Computed values

Within DFT-r2SCAN, LiS (P63/mmc) (+3% biaxial strain in the (0001) plane) is found to have a CBM effective mass of 0.63 mₑ.
Li2TiCl6 (P-31m) was studied in PET-OMAD-S+D3(BJ) (machine-learned potential) (remark: without LO-TO splitting), where its highest phonon wavenumber at q = 0 (without LO–TO splitting) equals 389 1/cm.
TaSnSe₂ (P6₃/mmc, hexagonal) was studied in DFT (LDA), where its theoretical bandgap equals 0.00 eV.
Ba₂Fe₂O₅ (P4/mmm, tetragonal) (moments alternating up-down-up-down) was studied in DFT-PBEsol, where its magnetic moment equals 0.00 μB per atom.
Within SevenNet-0 (machine-learned potential), YCu₂O₄ (I4₁/a, tetragonal) (under biaxial strain of -1.5% in the (001) plane) is found to have an average volume per atom of 11.0 A^3/atom.
Rb₅AgO₂Se (P4/mmm, tetragonal) was studied in DD-r2SCANH, where its theoretical bandgap equals 3.67 eV.
GaSb₂Se (C2/m, monoclinic) (input structure in space group P1̄) was studied in SevenNet-l3i5 (machine-learned potential) (remark: doubtful: it relaxed to a cell whose proportions differ from the given one's by over 8%), where its total-energy difference E − E_C2/m equals 1.51 meV atom⁻¹.
AgCNSe (Pnnm) was studied in rMGGAC, where its theoretical smallest direct gap equals 2.821 eV.